titanium dioxide-B, +1.2% uniaxial strain along [010] / SevenNet-0 (machine-learned potential) / energy relative to the unstrained cell: 1.078 meV/atom / uniaxial stress, positive in tension: 2.373 GPa
TiNbO$_{4}$ (Pmma), -2.25% uniaxial strain along [010] / DFT-PBEsol / energy relative to the unstrained cell: 1.493 meV/atom / uniaxial stress, positive in tension: -1.148 GPa